Q: What does hybrid DFT (HSE06) give for a neutral Pt vacancy in PtY2Si3 in #69 (24-atom cell)?
A: The density of states within about 0.4 eV of the Fermi level is 0.307 states/eV per atom.

Task: estimate the vdW-DF3-opt2 result for an Ag-for-Nb substitution in NbS in #156 (1 in 18).
Answer: density of states within about 0.4 eV of the Fermi level 0.578 states/eV per atom

Task: estimate the DFT (r2SCAN) result for an Au-for-Pd substitution (site 3 of 3) in InPd4La2Si3 in #115 (1 in 16).
Answer: density of states within about 0.4 eV of the Fermi level 0.524 states/eV per atom

Q: What does DFT-PBEsol give for Zr substituting for Ti (site 1 of 2) in TiAl3 in I4/mmm (12.5% Zr)?
A: The density of states within about 0.4 eV of the Fermi level is 0.378 states/eV per atom.